Calculated properties

| compound | case | theory | remark | product-state energy referenced to the isolated neutral passivated defect and gaseous H2 [eV] |
|---|---|---|---|---|
| N dangling bond bonded to two Ga and one Al, close to the interface of Si3N4 on polar Al0.25Ga0.75N faces | 1.0 Å into the Al0.25Ga0.75N from interface 2, the N face, (000-1), of Al0.25Ga0.75N against Si3N4, total charge 0, reaction: N-H + H′2 → N-H′ + HH′ | r2SCAN+rVV10 | one path at one site in one model; an end point may not be fully relaxed; the path dips below its end; not checked against measurements | 0.72 |